formula  case  method  remark  E(q) − ½[E(q−1) + E(q+1)], positive when this form is never stable, hydride only at -1 [eV]
amorphous In-Ga-Zn oxide (In:Ga:Zn = 3:1:2)  interstitial H (charge 0; as H on metal; nearest metals Zn at 1.7 Å, In at 2.6 Å, In at 2.7 Å, Zn at 3.0 Å and Ga at 3.0 Å)  DFT-HSE06  not checked against measurements; a learned potential made the glass; the structure isn't a minimum in HSE06  2.36
indium zinc oxide (amorphous, 1 In per 2 Zn)  interstitial H (charge 0; as H on metal; nearest metals Zn at 1.8 Å, Zn at 1.8 Å, Zn at 1.9 Å, Zn at 2.8 Å and In at 3.2 Å)  DFT-HSE06  not checked against measurements; a learned potential made the glass  1.82